Q: What does vdW-DF2 give for a calcium-for-copper substitution in T′-phase La2CuO4 (sublattice concentration 1/5) (remark: doubtful: it includes the strain energy of another functional's geometry)?
A: The substitution energy is -4.5 eV.

Task: estimate the r2SCAN meta-GGA result for an yttrium-for-strontium substitution (site 1 of 2) in pseudowollastonite-type SrSiO3 (sublattice concentration 1/6).
Answer: substitution energy 1.9 eV

Q: What does mBEEF give for Mg6Ir intermetallic in Cmcm, No. 63?
A: The density of states within about 0.4 eV of the Fermi energy is 0.441 states/eV per atom.

Q: What does revTPSS give for a neutral P vacancy (next to 4 Al) in InAl5P6 in C222 (24-atom cell, from the pure elements) (remark: doubtful: it includes the strain energy of another functional's geometry)?
A: The defect formation energy is 4.2 eV.

Task: estimate the DFT (PBEsol) result for an antimony-for-niobium substitution (site 4 of 4) in zirconium tantalum niobium nitride ZrTaNb4N6 in P3m1, No. 156 (sublattice concentration 1/16).
Answer: density of states within about 0.4 eV of the Fermi energy 0.285 states/eV per atom

Task: estimate the PET-OMat-S (machine-learned potential) result for neutral hydrogen at an interstitial site in lanthanum rhodium zinc silicide LaRh2ZnSi in P4/nmm, No. 129 (30-atom supercell, referenced to the pure elements).
Answer: defect formation energy 0.1 eV

Task: estimate the r²SCAN+D3(BJ) result for a hafnium-for-niobium substitution in lanthanum niobium oxide LaNbO4 in I41/a, No. 88 (25% Hf-doped).
Answer: net spin magnetisation per cell 1 Bohr magnetons and maximum local spin moment 0.137 Bohr magnetons

Task: estimate the HISS result for an atomically thin sheet of Hf2PtS3Se3 in Cm, No. 8 (2-layer) (remark: doubtful).
Answer: E_vac − E_CBM 4.6 eV

Experiment gives undoped YCuO2 (phase not stated) an optical gap of 3.5 eV.
Task: estimate the HSE06+SOC result for a phosphorus-for-copper substitution in delafossite YCuO2 in R-3m, No. 166 (sublattice concentration 1/13).
Answer: calculated largest energy gap near the Fermi level 2.062 eV, calculated energy of the lowest unoccupied state relative to the highest occupied state 2.062 eV, net spin magnetisation per cell 1.999 Bohr magnetons, maximum local spin moment 0.628 Bohr magnetons and largest orbital moment magnitude on any atom 0.002 Bohr magnetons

Experimentally, H4NI (P4/nmm) has a = 4.315 Å (tetragonal CsCl type, below -42 C). Experimentally, H4NI (rock-salt, Fm-3m) has a density of 2.5 g/cm³.
Task: estimate the HSE06+D3 result for H4NI phase III.
Answer: a-axis length 6.124 Å, length of lattice vector c 4.415 Å, calculated density 2.907 g cm⁻³, mean nearest-neighbour distance 1.293 Å and mean interlayer spacing ⟨d⟩ 4.415 Å

Task: estimate the HSE06 hybrid DFT result for neutral copper on the gold site (10-fold site) in CaAu10Cu2 intermetallic in P-1, No. 2 (calculated in a cell of 26 atoms).
Answer: density of states within about 0.4 eV of the Fermi energy 0.227 states/eV per atom

Task: estimate the MGGAC result for a (11-20) film of NiAuIn2 (about 8 Å thick, with Sn for the outermost In).
Answer: density of states within about 0.2 eV of the Fermi energy 0.523 states/eV per atom

Task: estimate the HSE06 hybrid DFT result for a platinum-for-gold substitution (site 1 of 4) in Au4CuInSn6 intermetallic in R3, No. 146 (sublattice concentration 1/8).
Answer: substitution energy -1.2 eV

Q: What does HSE06 hybrid DFT give for the (0001) surface of TaSn2 in P6222 (7.4 Å film)?
A: The density of states within about 0.2 eV of the Fermi energy is 0.846 states/eV per atom.

Task: estimate the DFT (PBEsol) result for InSnSb in P3m1.
Answer: density of states within about 0.4 eV of the Fermi energy 0.410 states/eV per atom

Task: estimate the r2SCAN meta-GGA result for the (10-10) surface of Mg3N2 in P63/mmc (12.0 Å film).
Answer: specific surface energy 1.4 J m⁻²